Calculated properties

Task: estimate the r²SCAN with HSE06 band edges result for Pt2Si/InGaAs2(110) (remark: this method failed a lab check: a barrier's change between two contacts on one III–V crystal; this method failed a lab check: a barrier's change between two nitrides or other such compounds on Si or Ge).
Answer: n-type SBH -0.0678 eV and p-type SBH 0.587 eV

Q: What does r²SCAN+rVV10 give for LiAlGe(110) with a Sr2GeSe4(010) overlayer?
A: The work per unit area to separate the interface into two free surfaces is 0.721 J/m2, the shortest film–substrate distance is 2.58 Å and the dipole potential step across the interface is -1.63 eV.

Q: What does r²SCAN+rVV10 with HSE06 band edges give for P4/mmm TiAl(001) on R-3m KLuS2(10-14), fit 3 (remark: this method failed a lab check: a barrier's change between two metals on one substrate)?
A: The n-type SBH is 0.515 eV and the p-type SBH is 2.77 eV.

Q: What does r²SCAN+rVV10 with HSE06 band edges give for a GaS/phosphorene heterobilayer (remark: this method failed a lab check: barrier for holes)?
A: The barrier height for holes going from phosphorene to GaS is 1.42 eV.